Simulation summary

Crystal	Symmetry	System	Method	Remark	Surface energy [J/m2]	measured
(0001)-oriented omega-titanium surface	-	9.3 Å thick layer	GGA-PBE	-	1.9	Ti (phase not stated): mean surface energy 1.69 J/m² (at melting point)
(001)-oriented Ge1 Ni1 Ru1 Si1 surface	P2_1	14.1 Å thick layer	SevenNet-0 (machine-learned potential)	-	1.1	-
hexagonal GeSb2Te4	R-3m	(10-11) surface, 7.5 Å film	GGA-PBEsol	doubtful: it includes the strain energy of another functional's geometry	0.4	-
MnPtSb	F-43m	(110) surface, 8.8 Å film	r2SCAN+rVV10	doubtful: it includes the strain energy of another functional's geometry	1.3	-
(0001)-oriented Hf3 Sb1 surface	P6_3/mmc	7.7 Å thick layer	DFT-LDA	doubtful: it includes the strain energy of another functional's geometry	1.5	-
(11-20)-oriented Al3 As2 Sb1 surface	P3m1	8.3 Å thick layer	r²SCAN	doubtful: it includes the strain energy of another functional's geometry	0.7	-
(100)-oriented Nb1 O4 W1 surface	Cmmm	7.0 Å thick layer	r²SCAN	doubtful: it includes the strain energy of another functional's geometry	1.5	-
LaYO3 (lanthanum yttrium oxide)	P-3m1	(11-20) face, 5.7 Å thick layer	GGA-PBEsol	-	1.3	-
(10-10)-oriented Bi2 Eu1 In2 surface	P-3m1	4.6 Å thick layer	GGA-PBEsol	-	0.6	-
(11-20)-oriented Al1 As2 Ga1 surface	R3m	10.0 Å thick layer	SevenNet-l3i5 (machine-learned potential)	-	0.6	-
(110)-oriented Al1 Cu1 Ta2 surface	Pmmm	9.3 Å thick layer	PET-MAD-S 1.6 (machine-learned potential)	-	2.2	-
(100)-oriented Ca2 F6 Sr1 surface	I4/mmm	7.8 Å thick layer	DFT-LDA	doubtful: it includes the strain energy of another functional's geometry	0.7	-
(101)-oriented As2 Cu2 Sr1 surface	I4/mmm	7.7 Å thick layer	PET-MAD-S 1.6 (machine-learned potential)	-	0.7	-
(11-20)-oriented C1 Hf1 N1 Nb1 surface	R3m	6.3 Å thick layer	DFT-LDA	-	3.4	-
(001)-oriented Mo2 Si6 W1 surface	C222	19.6 Å thick layer	GGA-PBE	doubtful: it includes the strain energy of another functional's geometry	1.9	-
(100)-oriented γ-TiCu surface	-	9.4 Å thick layer	PET-MAD-S 1.6 (machine-learned potential)	-	2.3	-
(11-20)-oriented Br2 Cs1 K1 surface	R-3m	9.9 Å thick layer	GGA-PBE	-	0.2	-
(001)-oriented orthorhombic molybdenum digermanide surface	-	12.8 Å thick layer	GGA-PBE	doubtful: it includes the strain energy of another functional's geometry	2.2	-
Si2CGe	P3m1	(11-20) surface, 6.9 Å film	PET-MAD-S 1.6 (machine-learned potential)	-	0.5	-
(110)-oriented Co1 Fe1 Ni1 surface	I4mm	8.7 Å thick layer	GGA-PBE	doubtful: it includes the strain energy of another functional's geometry	2.6	-
(001)-oriented CrB-type calcium monosilicide surface	Cmcm	7.7 Å thick layer	r2SCAN+D3(BJ)	doubtful: it includes the strain energy of another functional's geometry	1.0	-
(100)-oriented Br1 Mn1 P1 surface	Pca2_1	5.8 Å thick layer	GGA-PBE	not the ground state	0.0	-
(010)-oriented Hf1 Si4 V1 surface	Amm2	5.4 Å thick layer	SevenNet-l3i5 (machine-learned potential)	-	2.0	-
(11-20)-oriented Be3 Cd1 S3 Se1 surface	R3m	9.0 Å thick layer	r²SCAN	-	0.2	-
(11-20)-oriented Co1 O2 Pt1 surface	R-3m	5.6 Å thick layer	GGA-PBEsol	-	1.9	-
HfTiO4 (hafnium titanate)	P2_1/m	(010) face, 5.5 Å thick layer	SCAN	doubtful: it includes the strain energy of another functional's geometry	1.2	-
YNi2B2C (yttrium nickel borocarbide)	I4/mmm	(100) face, 3.5 Å thick layer	GGA-PBEsol	-	2.4	-
wurtzite MgSe	P63mc	(11-20) surface, 8.4 Å film	PW91	-	0.4	-
(10-10)-oriented hcp nickel surface	P6_3/mmc	4.2 Å thick layer	GGA-PBEsol	-	2.3	Ni (fcc, Fm-3m): mean surface energy 1.8 J/m²
W2Mo	P-3m1	(10-10) surface, 15.4 Å film	DFT-LDA	doubtful: it includes the strain energy of another functional's geometry	4.0	-
(11-20)-oriented wurtzite indium antimonide surface	-	4.6 Å thick layer	rev-vdW-DF2	doubtful: it includes the strain energy of another functional's geometry	0.4	-
(010)-oriented Al5 As3 P1 Sb1 surface	Cm	8.1 Å thick layer	GGA-PBEsol	-	0.8	-